1. intermetallic NbWAl10 (R-3, rhombohedral), -2% uniaxial strain along [0001]: GGA-PBEsol density of states within about 0.4 eV of the Fermi level 0.205 states/eV per atom, energy relative to the unstrained cell 5.111 meV/atom, uniaxial stress, positive in tension -5.275 GPa